Relaxed structures from a DFT study of a Si vacancy near the interface of Si3N4 on Si(111)

They can include metastable forms and reference structures, such as a clean host or a free molecule. Learned potentials proposed many of the starting structures, and made any amorphous part.

A periodic cell (H25N83Si171, charge -2, net moment 2 μB), relaxed in r2SCAN:
279
Lattice="11.5491 0 0 0 13.3358 0 -0.9832 0.6514 26.3475" pbc="T T T"
Si 1.594 3.386 0.502
Si 7.406 6.502 0.472
Si 11.117 6.68 0.49
Si 3.601 6.918 0.584
Si 11.209 0.308 0.743
Si 5.258 3.599 0.717
Si 1.773 10.176 0.678
Si 5.675 10.206 0.724
Si 3.479 0.184 0.774
Si 9.307 10.232 0.948
Si 9.324 3.384 1.01
Si 7.474 0.191 1.164
Si 1.617 5.688 1.187
Si 11.303 8.989 1.305
Si 7.457 8.852 1.412
Si 3.674 9.093 1.473
Si 1.56 12.392 1.503
Si 3.463 2.378 1.574
Si 7.242 2.485 1.64
Si 9.291 5.657 1.628
Si 5.427 5.754 1.56
Si 5.45 12.404 1.559
Si 11.304 2.409 1.732
Si 9.414 12.419 1.823
Si 1.636 5.674 3.667
Si 3.624 9.04 3.835
Si 7.425 8.976 3.821
Si 11.302 8.995 3.754
Si 3.533 2.387 3.911
Si 5.483 5.711 3.932
Si 1.609 12.389 3.878
Si 5.46 12.42 3.903
Si 7.335 2.432 3.986
Si 11.273 2.377 4.043
Si 9.265 5.67 3.994
Si 9.4 12.394 4.105
Si 1.68 7.882 4.551
Si 9.368 7.923 4.645
Si 3.555 11.262 4.62
Si 7.391 11.252 4.622
Si 3.513 4.608 4.659
Si 11.274 4.629 4.67
Si 5.506 7.929 4.7
Si 11.307 11.202 4.698
Si 1.645 1.255 4.753
Si 5.439 1.287 4.758
Si 9.289 1.312 4.772
Si 7.335 4.591 4.9
Si 1.729 7.844 6.948
Si 3.738 4.393 7.006
Si 11.259 4.59 7.038
Si 9.345 7.922 7.009
Si -0.247 11.247 7.037
Si 3.579 11.284 6.965
Si 7.373 11.338 6.999
Si 1.649 1.263 7.1
Si 9.288 1.294 7.125
Si 5.398 1.569 7.088
Si 5.513 7.919 7.055
Si 7.18 4.465 7.309
Si 1.694 10.107 7.704
Si 9.315 10.181 7.708
Si 7.276 0.268 7.846
Si 1.678 3.522 7.805
Si 3.645 6.655 7.772
Si -0.239 6.816 7.753
Si 7.419 6.763 7.809
Si 5.484 10.172 7.793
Si 3.63 13.507 7.761
Si 11.252 13.504 7.832
Si 9.289 3.518 7.879
Si 5.77 3.591 10.007
Si 1.717 10.183 10.027
Si 9.365 10.199 10.031
Si -0.209 6.82 10.103
Si 3.678 6.755 10.15
Si 3.656 13.515 10.099
Si 1.722 3.514 10.186
Si 9.387 3.473 10.247
Si 7.433 6.851 10.154
Si 5.508 10.2 10.158
Si 7.399 13.534 10.245
Si -0.242 13.557 10.202
Si 3.775 2.445 10.72
Si -0.233 9.087 10.7
Si 3.581 9.004 10.812
Si 7.464 9.085 10.836
Si 1.725 12.413 10.843
Si 9.376 5.742 10.867
Si 9.369 12.394 10.862
Si 1.717 5.75 10.985
Si -0.216 2.457 11.091
Si 5.599 5.69 11.106
Si 5.481 12.385 11.089
Si 7.46 2.396 11.172
Si 3.668 2.382 13.046
Si -0.26 9.09 12.99
Si 3.498 9.043 13.132
Si 9.376 5.81 13.188
Si 7.415 9.094 13.154
Si 9.391 12.36 13.188
Si 1.692 12.457 13.181
Si 1.796 5.806 13.38
Si -0.262 2.568 13.525
Si 5.415 12.332 13.533
Si 7.507 2.314 13.641
Si 5.619 5.747 13.55
Si 9.381 8.054 13.867
Si -0.184 11.266 13.868
Si 1.715 1.381 13.967
Si 5.454 8.094 13.999
Si 7.464 11.261 14.015
Si 3.672 4.488 14.068
Si 1.546 8.063 14.059
Si -0.23 5.034 14.192
Si 3.405 11.127 14.152
Si 9.558 1.077 14.288
Si 5.346 1.231 14.312
Si 7.651 4.665 14.342
H 7.646 11.066 15.489
N 9.693 8.228 15.592
N 5.404 8.724 15.62
N 0.157 11.226 15.618
N 1.982 1.456 15.689
N 3.543 3.884 15.678
H 7.132 2.151 15.793
N -0.524 5.875 15.825
N 1.052 8.434 15.795
N 3.009 10.466 15.809
N 9.873 13.593 15.859
N 8.104 4.824 16.049
H 9.394 9.128 15.959
N 4.794 1.24 16.056
H 6.174 8.406 16.206
H 1.583 0.747 16.306
Si 3.356 2.246 16.288
Si -0.409 7.618 16.303
Si 1.339 10.112 16.309
H -0.303 3.155 16.641
Si 9.735 5.014 16.636
Si 4.311 9.585 16.617
Si -0.569 12.403 16.648
N 7.17 2.257 16.808
N 10.285 3.39 16.857
Si 8.784 13.367 17.19
Si 7.113 3.949 17.261
Si 4.03 4.395 17.265
N 7.06 13.018 17.265
Si 5.955 1.159 17.358
N 5.634 4.616 17.517
H 3.229 7.644 17.497
H 8.196 7.848 17.536
H 3.526 12.435 17.579
H 1.996 5.436 17.656
N 5.23 10.578 17.676
N 9.689 11.912 17.665
N 0.672 13.056 17.718
N 3.668 8.515 17.786
N 3.257 2.87 17.876
N 2.933 5.525 18.033
N 10.852 8.16 18.047
N 1.005 10.404 18.019
Si 6.624 11.511 18.029
H 0.361 0.58 18.163
N 9.601 5.804 18.168
Si 9.65 2.721 18.287
N 9.394 1.046 18.435
Si 9.292 7.429 18.4
N 7.861 10.363 18.529
N 3.232 12.165 18.513
N 8.177 3.615 18.648
Si 1.565 11.939 18.704
H 10.156 5.391 18.909
N 5.136 1.436 19.009
Si 0.097 9.343 19.035
Si 9.257 11.218 19.134
H 0.164 3.509 19.169
Si 4.467 11.159 19.174
Si 4.441 8.379 19.295
Si 3.759 2.553 19.438
N -0.596 2.9 19.441
N 6.135 8.116 19.368
H 7.338 1.07 19.543
N 5.9 12.071 19.479
Si 3.074 5.573 19.742
Si 7.353 9.255 19.675
Si 8.699 0.67 19.941
H 1.647 1.688 19.915
N 8.485 7.778 19.995
N 10.354 10.16 20.008
N 3.709 7.122 20.143
Si 7.792 4.183 20.177
Si 5.588 13.589 20.164
N 4.06 4.157 20.269
N 6.603 5.417 20.288
N 4.136 9.815 20.261
N 8.603 12.331 20.312
N 1.19 9.002 20.356
N 1.508 11.968 20.44
N 2.437 1.978 20.486
N 1.521 6.106 20.539
Si 6.833 7.015 20.471
Si 2.205 7.685 20.833
H 9.088 7.881 20.818
N 9.281 4.527 20.946
Si 10.373 3.161 21.014
N 9.17 1.816 21.159
N 6.772 3.242 21.236
Si 5.501 4.413 21.223
N 7.205 9.937 21.213
N 4.375 12.956 21.258
Si 1.363 10.491 21.373
N 6.569 0.658 21.566
Si 2.772 12.513 21.614
Si 7.745 11.551 21.711
N 0.338 3.914 21.796
Si 10.218 10.104 21.788
Si 0.664 5.575 21.917
Si 7.609 1.962 21.976
Si 3.774 9.649 22.032
N 6.53 7.358 22.142
Si 2.064 1.961 22.203
N 2.747 10.937 22.334
N 2.737 8.258 22.378
Si 9.42 5.041 22.537
N -0.842 6.205 22.538
Si 6.607 8.978 22.547
N 0.154 10.441 22.523
N 9.124 11.171 22.6
Si 5.489 13.14 22.569
N 9.612 8.7 22.76
N 2.421 13.676 22.76
N 5.174 4.995 22.865
N 6.534 11.895 23.005
H 2.614 5.494 23.105
N 5.083 9.555 23.064
N 0.587 1.91 23.188
N 3.323 2.695 23.241
N 8.046 5.511 23.33
N 1.693 5.892 23.289
N 9.942 3.611 23.407
Si 6.448 6.116 23.396
Si 0.091 3.516 23.497
N 7.808 1.9 23.672
Si 10.48 7.478 23.666
Si 1.98 7.55 23.784
Si 8.909 9.928 23.795
Si 3.289 1.075 24.027
Si 4.379 3.858 24.002
N 4.957 13.911 24.006
N 0.428 8.212 24.132
N 7.291 9.538 24.079
Si 5.946 10.659 24.076
Si 0.198 9.95 24.186
Si 6.35 1.531 24.565
Si 9.114 2.671 24.597
Si 0.575 1.7 24.901
N 5.594 2.991 24.86
N 10.176 10.168 24.904
Si 8.337 5.708 25.02
H 3.915 7.958 24.988
H 2.044 11.173 25.002
N 9.665 6.883 25.137
N 0.624 3.481 25.163
H 6.266 3.664 25.228
N 6.711 6.454 25.155
N 2.962 7.664 25.182
H 4.949 12.256 25.231
H 3.324 5.546 25.328
N 1.133 10.831 25.282
H 10.133 11.075 25.35
N 2.153 0.983 25.376
N 10.338 1.464 25.353
N 3.857 4.688 25.393
N 5.053 11.251 25.379
N 8.526 4.037 25.601
H 7.671 13.348 25.62
N 7.056 0.775 25.873
H 8.141 11.266 25.853

A periodic cell (H25N83Si171, charge -4), relaxed in r2SCAN:
279
Lattice="11.5491 0 0 0 13.3358 0 -0.9832 0.6514 26.3475" pbc="T T T"
Si 1.605 3.394 0.518
Si 7.407 6.517 0.475
Si 11.129 6.687 0.483
Si 3.606 6.922 0.59
Si 5.266 3.607 0.733
Si 1.777 10.184 0.687
Si 5.677 10.214 0.735
Si 3.492 0.199 0.793
Si 11.217 0.315 0.752
Si 9.336 3.388 1.007
Si 9.314 10.237 0.955
Si 7.48 0.197 1.171
Si 1.622 5.698 1.204
Si 11.31 8.993 1.327
Si 7.461 8.859 1.422
Si 3.678 9.099 1.482
Si 1.571 12.403 1.515
Si 3.476 2.391 1.611
Si 9.305 5.668 1.601
Si 5.433 5.767 1.569
Si 5.459 12.412 1.581
Si 11.313 2.416 1.744
Si 7.254 2.489 1.651
Si 9.422 12.426 1.831
Si 1.675 5.671 3.697
Si 7.436 8.982 3.831
Si 11.313 9.008 3.772
Si 3.634 9.054 3.847
Si 5.505 5.715 3.94
Si 1.628 12.406 3.895
Si 5.478 12.457 3.932
Si 3.572 2.408 3.962
Si 7.344 2.454 3.999
Si 9.293 5.674 3.972
Si 11.293 2.387 4.058
Si 9.412 12.409 4.114
Si 1.69 7.892 4.56
Si 9.381 7.922 4.644
Si 3.575 11.277 4.634
Si 7.405 11.257 4.626
Si 3.548 4.627 4.737
Si 11.296 4.641 4.683
Si 5.514 7.933 4.706
Si 11.32 11.219 4.708
Si 1.671 1.273 4.771
Si 5.471 1.309 4.848
Si 9.3 1.328 4.781
Si 7.382 4.626 4.889
Si 1.714 7.881 6.959
Si 9.337 7.888 7.014
Si -0.247 11.281 7.049
Si 3.591 11.307 6.983
Si 7.409 11.312 7.004
Si 1.705 1.284 7.12
Si 9.293 1.319 7.137
Si 3.888 4.42 7.095
Si 11.262 4.555 7.059
Si 5.516 7.918 7.063
Si 5.5 1.675 7.2
Si 6.997 4.386 7.25
Si 3.712 0.201 7.745
Si 7.405 6.688 7.747
Si -0.242 6.796 7.737
Si 1.689 10.138 7.698
Si 9.337 10.149 7.694
Si -0.279 0.21 7.823
Si 7.295 0.224 7.825
Si 1.734 3.561 7.781
Si 9.204 3.572 7.823
Si 3.611 6.689 7.752
Si 5.496 10.169 7.78
Si 5.671 3.529 9.911
Si 1.703 10.178 10.025
Si 9.354 10.18 10.021
Si -0.226 6.801 10.092
Si 3.665 6.751 10.134
Si 7.403 6.812 10.104
Si 5.502 10.19 10.149
Si 3.646 13.502 10.088
Si 1.7 3.499 10.17
Si 9.335 3.464 10.201
Si 7.398 13.52 10.227
Si -0.251 13.554 10.196
Si -0.245 9.069 10.691
Si 3.733 2.419 10.751
Si 9.349 5.726 10.845
Si 3.57 8.996 10.803
Si 7.45 9.046 10.81
Si 1.715 12.407 10.839
Si 9.362 12.379 10.853
Si 1.705 5.737 10.97
Si 7.391 2.4 11.12
Si -0.258 2.463 11.062
Si 5.574 5.629 11.059
Si 5.476 12.376 11.075
Si -0.27 9.079 12.982
Si 3.633 2.361 13.064
Si 3.49 9.037 13.123
Si 7.402 9.075 13.132
Si 9.359 5.797 13.171
Si 9.384 12.346 13.18
Si 1.683 12.453 13.181
Si 1.784 5.793 13.369
Si -0.286 2.555 13.504
Si 5.603 5.734 13.519
Si 5.409 12.323 13.522
Si 7.483 2.301 13.612
Si 9.369 8.04 13.857
Si -0.191 11.256 13.863
Si 1.69 1.375 13.985
Si 1.539 8.052 14.048
Si 5.444 8.076 13.987
Si 7.454 11.242 14.002
Si 3.661 4.477 14.066
Si 3.399 11.121 14.144
Si -0.245 5.022 14.176
Si 9.534 1.069 14.274
Si 5.33 1.222 14.306
Si 7.633 4.651 14.327
H 7.636 11.043 15.48
N 9.682 8.221 15.589
N 5.399 8.722 15.61
N 0.15 11.216 15.62
N 1.952 1.463 15.713
N 3.54 3.88 15.685
H 7.143 2.14 15.791
N -0.535 5.871 15.82
N 1.046 8.426 15.795
N 3.004 10.46 15.811
H 9.397 9.131 15.942
N 9.869 13.589 15.857
N 8.095 4.812 16.043
N 4.777 1.228 16.064
H 6.176 8.412 16.19
H 1.553 0.761 16.337
Si 3.343 2.242 16.289
Si -0.417 7.611 16.291
Si 1.335 10.103 16.304
H -0.316 3.142 16.616
Si 9.725 5.011 16.626
Si 4.308 9.58 16.607
Si -0.576 12.397 16.641
N 7.163 2.248 16.808
N 10.286 3.394 16.872
Si 8.781 13.367 17.185
Si 7.112 3.94 17.259
Si 4.032 4.387 17.265
N 7.057 13.014 17.264
Si 5.945 1.154 17.352
N 5.634 4.602 17.534
H 3.231 7.64 17.495
H 8.188 7.86 17.538
H 3.521 12.429 17.571
H 2 5.432 17.656
N 5.228 10.572 17.671
N 9.683 11.91 17.664
N 0.66 13.047 17.724
N 3.671 8.51 17.784
N 3.251 2.867 17.883
N 2.936 5.522 18.035
N 10.847 8.157 18.046
N 1.007 10.396 18.02
Si 6.622 11.507 18.023
H 0.341 0.564 18.176
N 9.583 5.805 18.16
Si 9.654 2.719 18.295
N 9.394 1.043 18.435
Si 9.287 7.431 18.392
N 7.858 10.361 18.529
N 3.229 12.16 18.507
N 8.178 3.609 18.651
Si 1.562 11.932 18.701
H 10.131 5.389 18.905
N 5.134 1.433 19.012
Si 0.095 9.339 19.032
Si 9.254 11.217 19.132
H 0.159 3.507 19.186
Si 4.464 11.155 19.166
Si 4.443 8.376 19.291
Si 3.76 2.55 19.441
N 6.136 8.112 19.37
H 7.335 1.067 19.538
N -0.597 2.892 19.459
N 5.896 12.068 19.474
Si 3.077 5.571 19.742
Si 7.353 9.253 19.675
Si 8.695 0.669 19.939
H 1.637 1.718 19.919
N 8.486 7.777 19.994
N 10.354 10.162 20.006
N 3.711 7.12 20.14
Si 7.793 4.179 20.179
Si 5.588 13.585 20.162
N 4.061 4.155 20.273
N 6.606 5.415 20.292
N 4.136 9.813 20.257
N 8.6 12.329 20.309
N 1.188 8.998 20.357
N 1.511 11.966 20.439
N 2.439 1.972 20.492
N 1.525 6.105 20.538
Si 6.837 7.013 20.474
Si 2.208 7.684 20.832
H 9.091 7.883 20.816
N 9.281 4.525 20.95
Si 10.371 3.157 21.034
N 9.166 1.81 21.16
N 6.772 3.238 21.239
Si 5.504 4.412 21.228
N 7.204 9.936 21.211
N 4.376 12.955 21.259
Si 1.366 10.49 21.372
N 6.571 0.653 21.563
Si 2.774 12.514 21.616
Si 7.744 11.55 21.71
N 0.349 3.913 21.8
Si 10.221 10.108 21.785
Si 0.669 5.573 21.918
Si 7.609 1.957 21.979
Si 3.778 9.648 22.03
N 6.535 7.357 22.143
Si 2.069 1.96 22.211
N 2.75 10.935 22.331
N 2.745 8.257 22.372
Si 9.421 5.042 22.542
N -0.837 6.205 22.531
Si 6.609 8.978 22.547
N 0.156 10.449 22.519
N 9.124 11.174 22.596
Si 5.49 13.14 22.57
N 9.617 8.704 22.748
N 2.427 13.674 22.767
N 5.179 4.997 22.866
N 6.534 11.893 23.003
H 2.618 5.491 23.111
N 5.086 9.556 23.062
N 0.595 1.91 23.195
N 3.331 2.695 23.241
N 8.054 5.512 23.339
N 1.699 5.896 23.287
N 9.948 3.598 23.389
Si 6.456 6.116 23.404
Si 0.1 3.515 23.504
N 7.815 1.891 23.671
Si 10.487 7.483 23.658
Si 1.988 7.554 23.784
Si 8.913 9.928 23.792
Si 3.294 1.077 24.036
Si 4.385 3.859 24.008
N 4.962 13.913 24.002
N 0.437 8.218 24.113
N 7.295 9.539 24.074
Si 5.949 10.659 24.079
Si 0.204 9.955 24.186
Si 6.357 1.527 24.569
Si 9.123 2.667 24.598
Si 0.582 1.704 24.915
N 5.605 2.989 24.851
N 10.181 10.16 24.893
Si 8.345 5.718 25.04
H 3.924 7.946 24.991
H 2.05 11.169 25.011
N 9.678 6.893 25.12
N 0.629 3.487 25.167
H 6.266 3.658 25.242
N 6.712 6.462 25.151
N 2.965 7.671 25.18
H 4.97 12.261 25.242
H 3.328 5.54 25.336
N 1.134 10.836 25.283
N 2.166 0.994 25.386
N 10.345 1.465 25.353
N 3.864 4.684 25.398
H 10.131 11.044 25.382
N 5.058 11.253 25.379
N 8.541 4.033 25.593
H 7.68 13.344 25.628
N 7.055 0.765 25.873
H 8.155 11.265 25.854

A periodic cell (H25N83Si171, charge -3, net moment 1 μB), relaxed in r2SCAN:
279
Lattice="11.5491 0 0 0 13.3358 0 -0.9832 0.6514 26.3475" pbc="T T T"
Si 1.596 3.39 0.512
Si 7.399 6.501 0.476
Si 11.11 6.68 0.493
Si 3.595 6.916 0.59
Si 11.212 0.308 0.747
Si 5.258 3.6 0.723
Si 1.769 10.175 0.687
Si 5.671 10.204 0.728
Si 3.483 0.19 0.785
Si 9.328 3.381 1.006
Si 9.303 10.228 0.952
Si 7.476 0.189 1.161
Si 1.605 5.694 1.194
Si 11.297 8.986 1.321
Si 7.452 8.846 1.417
Si 3.67 9.092 1.481
Si 1.564 12.394 1.51
Si 3.467 2.384 1.598
Si 7.247 2.483 1.633
Si 9.283 5.652 1.629
Si 5.42 5.754 1.569
Si 5.454 12.402 1.563
Si 11.307 2.409 1.738
Si 9.416 12.417 1.823
Si 1.625 5.671 3.675
Si 3.619 9.04 3.846
Si 7.42 8.964 3.828
Si 11.29 8.992 3.768
Si 3.557 2.399 3.946
Si 5.474 5.698 3.943
Si 1.617 12.392 3.888
Si 5.467 12.424 3.908
Si 7.344 2.433 3.974
Si 9.236 5.647 4.006
Si 11.283 2.376 4.05
Si 9.403 12.394 4.105
Si 1.67 7.884 4.555
Si 7.397 11.24 4.619
Si 3.564 11.265 4.628
Si 3.496 4.626 4.695
Si 11.258 4.627 4.678
Si 5.498 7.919 4.707
Si 9.357 7.901 4.653
Si 11.309 11.204 4.703
Si 1.663 1.261 4.76
Si 5.472 1.281 4.779
Si 9.297 1.312 4.773
Si 7.306 4.568 4.938
Si 3.736 4.483 7.042
Si 9.292 7.848 7.022
Si 1.688 7.9 6.953
Si -0.255 11.257 7.043
Si 3.607 11.337 6.974
Si 7.405 11.284 6.997
Si 1.709 1.284 7.107
Si 9.325 1.287 7.129
Si 5.598 1.629 7.107
Si 11.213 4.568 7.051
Si 5.491 7.908 7.065
Si 6.947 4.253 7.371
Si 3.741 0.25 7.74
Si -0.262 6.805 7.744
Si 9.325 10.119 7.699
Si 1.7 10.161 7.696
Si 1.672 3.558 7.787
Si 7.343 6.636 7.79
Si 3.571 6.717 7.762
Si 5.489 10.164 7.784
Si -0.255 13.52 7.823
Si 7.345 13.525 7.825
Si 9.2 3.515 7.868
Si 5.77 3.608 9.985
Si 1.719 10.195 10.021
Si 9.366 10.19 10.023
Si -0.22 6.817 10.095
Si 3.663 6.768 10.143
Si 7.414 6.835 10.133
Si 3.68 13.53 10.081
Si 1.72 3.52 10.171
Si 9.38 3.466 10.233
Si 5.511 10.201 10.15
Si 7.42 13.525 10.23
Si -0.229 13.56 10.195
Si 3.78 2.459 10.71
Si -0.229 9.086 10.692
Si 3.579 9.013 10.81
Si 7.463 9.071 10.819
Si 1.743 12.426 10.831
Si 9.362 5.736 10.856
Si 9.384 12.388 10.854
Si 1.709 5.753 10.979
Si -0.218 2.462 11.079
Si 5.583 5.692 11.107
Si 5.495 12.388 11.078
Si 7.453 2.395 11.154
Si 3.669 2.387 13.038
Si -0.257 9.091 12.983
Si 3.499 9.048 13.129
Si 7.415 9.089 13.139
Si 9.372 5.809 13.179
Si 9.399 12.356 13.18
Si 1.701 12.462 13.172
Si 1.792 5.806 13.375
Si -0.264 2.566 13.514
Si 5.421 12.334 13.524
Si 7.505 2.311 13.628
Si 5.613 5.751 13.55
Si 9.382 8.054 13.859
Si -0.176 11.268 13.861
Si 1.716 1.385 13.961
Si 5.455 8.096 13.996
Si 7.468 11.257 14.004
Si 3.669 4.49 14.068
Si 1.548 8.064 14.054
Si 3.41 11.132 14.149
Si -0.233 5.033 14.186
Si 9.557 1.075 14.28
Si 5.346 1.233 14.304
Si 7.647 4.664 14.335
H 7.651 11.06 15.479
N 9.692 8.231 15.588
N 5.409 8.736 15.616
N 0.161 11.229 15.615
N 1.98 1.459 15.688
N 3.542 3.885 15.68
H 7.143 2.146 15.791
N -0.527 5.877 15.824
N 1.053 8.436 15.795
N 3.011 10.47 15.81
H 9.401 9.136 15.948
N 9.875 13.595 15.858
N 8.104 4.821 16.047
N 4.793 1.24 16.055
H 6.185 8.428 16.198
H 1.584 0.746 16.3
Si 3.355 2.246 16.284
Si -0.409 7.62 16.297
Si 1.341 10.114 16.306
H -0.306 3.152 16.63
Si 9.734 5.016 16.633
Si 4.312 9.588 16.613
Si -0.567 12.404 16.643
N 7.173 2.254 16.807
N 10.289 3.395 16.866
Si 8.786 13.369 17.187
Si 7.116 3.946 17.259
Si 4.032 4.392 17.264
N 7.061 13.018 17.264
Si 5.954 1.159 17.353
N 5.636 4.607 17.522
H 3.23 7.647 17.494
H 8.196 7.857 17.534
H 3.526 12.433 17.577
H 1.999 5.438 17.653
N 5.231 10.578 17.676
N 9.691 11.913 17.663
N 0.672 13.056 17.717
N 3.671 8.516 17.783
N 3.255 2.868 17.877
N 2.936 5.525 18.033
N 10.851 8.162 18.045
N 1.007 10.404 18.018
Si 6.625 11.511 18.027
H 0.366 0.582 18.16
N 9.594 5.807 18.166
Si 9.654 2.721 18.291
N 9.395 1.046 18.435
Si 9.292 7.433 18.395
N 7.862 10.364 18.528
N 3.232 12.165 18.512
N 8.179 3.614 18.649
Si 1.565 11.939 18.703
H 10.138 5.391 18.913
N 5.137 1.436 19.008
Si 0.098 9.344 19.033
Si 9.258 11.22 19.132
H 0.158 3.516 19.18
Si 4.468 11.16 19.173
Si 4.442 8.379 19.292
Si 3.76 2.552 19.437
N 6.136 8.115 19.367
H 7.337 1.068 19.54
N -0.595 2.896 19.451
N 5.901 12.072 19.478
Si 3.075 5.574 19.741
Si 7.353 9.255 19.674
Si 8.698 0.67 19.939
H 1.637 1.717 19.914
N 8.486 7.779 19.993
N 10.355 10.162 20.007
N 3.709 7.123 20.141
Si 7.793 4.182 20.177
Si 5.59 13.589 20.162
N 4.061 4.157 20.268
N 6.605 5.417 20.288
N 4.137 9.815 20.259
N 8.603 12.331 20.309
N 1.19 9.002 20.355
N 1.509 11.969 20.439
N 2.438 1.976 20.487
N 1.522 6.107 20.538
Si 6.836 7.015 20.471
Si 2.205 7.686 20.833
H 9.09 7.884 20.817
N 9.281 4.528 20.946
Si 10.372 3.16 21.025
N 9.168 1.815 21.159
N 6.772 3.241 21.236
Si 5.502 4.414 21.223
N 7.204 9.937 21.21
N 4.375 12.958 21.256
Si 1.364 10.492 21.373
N 6.57 0.657 21.564
Si 2.772 12.515 21.614
Si 7.744 11.552 21.709
N 0.343 3.915 21.798
Si 10.219 10.106 21.787
Si 0.665 5.576 21.918
Si 7.609 1.961 21.977
Si 3.774 9.649 22.031
N 6.532 7.357 22.141
Si 2.066 1.961 22.206
N 2.749 10.937 22.331
N 2.738 8.258 22.376
Si 9.419 5.042 22.539
N -0.841 6.206 22.538
Si 6.607 8.978 22.546
N 0.155 10.444 22.522
N 9.123 11.173 22.596
Si 5.489 13.141 22.568
N 9.613 8.702 22.754
N 2.424 13.676 22.763
N 5.174 4.996 22.863
N 6.532 11.894 23.002
H 2.615 5.494 23.107
N 5.084 9.555 23.061
N 0.591 1.912 23.191
N 3.327 2.695 23.24
N 8.047 5.51 23.331
N 1.694 5.894 23.288
N 9.945 3.604 23.395
Si 6.449 6.116 23.398
Si 0.096 3.518 23.5
N 7.812 1.896 23.67
Si 10.479 7.481 23.666
Si 1.981 7.552 23.785
Si 8.909 9.928 23.793
Si 3.291 1.076 24.032
Si 4.381 3.858 24.004
N 4.958 13.912 24.003
N 0.429 8.214 24.124
N 7.291 9.538 24.075
Si 5.946 10.659 24.076
Si 0.199 9.952 24.188
Si 6.353 1.528 24.565
Si 9.119 2.669 24.596
Si 0.578 1.703 24.908
N 5.6 2.99 24.852
N 10.176 10.164 24.898
Si 8.337 5.711 25.026
H 3.915 7.951 24.995
H 2.045 11.166 25.014
N 9.662 6.889 25.132
N 0.625 3.485 25.165
H 6.267 3.66 25.232
N 6.707 6.454 25.153
N 2.959 7.665 25.184
H 4.959 12.255 25.239
H 3.327 5.544 25.331
N 1.13 10.831 25.286
N 2.158 0.991 25.381
N 10.341 1.464 25.352
N 3.859 4.685 25.394
H 10.13 11.058 25.369
N 5.052 11.248 25.378
N 8.535 4.036 25.595
H 7.678 13.343 25.617
N 7.057 0.766 25.868
H 8.141 11.257 25.853
